Calculated properties

| crystal | method | internal Mo-N bond length of the adsorbate [angstrom] | r_max(Mo–O), adsorbate-internal bonds [angstrom] |
|---|---|---|---|
| MoO₂(HBr)NBr/β-Mo₂N(001) (mixed Mo/N termination) | rev-vdW-DF2 | 2.09 | 1.89 |